DFT results

With harmonic transition-state theory on r²SCAN+rVV10//rev-vdW-DF2, we obtain for the reaction CH2C(CH2)CH2O* + O* → CH2C(CH)CH2O* + OH* on Ru(10-15) (remark: the same calculation in rev-vdW-DF2 missed its lab check on barriers) a base-10 logarithm of the per-site forward rate constant in s⁻¹ at 200 °C and unit coverages of -3.1, a base-10 logarithm of the per-site forward rate constant in s⁻¹ at 300 °C and unit coverages of -0.3, a base-10 logarithm of the per-site forward rate constant in s⁻¹ at 400 °C and unit coverages of 1.7 and a log10 of the reverse rate coefficient in s⁻¹ per surface site at 300 °C, for unit coverages of the reacting species of 1.5.
With harmonic transition-state theory on optB88-vdW//rev-vdW-DF2, we obtain for the reaction MoCp(CO)* → Mo(CO)* + (Cp)* on Mo(110) (remark: the same calculation in rev-vdW-DF2 missed its lab check on barriers; close to its periodic image, so may depend on the cell's size) a log10 of the forward rate constant in s⁻¹ at 200 °C of 2.4, a log10 of the forward rate constant in s⁻¹ at 300 °C of 4.2 and a log10 of the forward rate constant in s⁻¹ at 400 °C of 5.5.